Calculated properties

Q: What does CCSD(T)//ωB97X-D3(BJ) give for the gas-phase dissociative ionization e⁻ + EtCpH → C5H5⁺ (SMILES [C]1=CC=CC1) + C2H5 + 2 e⁻ (parent molecule: 1-ethylcyclopentadiene) (remark: a ground state's spin is unsure)?
A: The reaction threshold energy from thermochemistry at 0 K is 12.84 eV.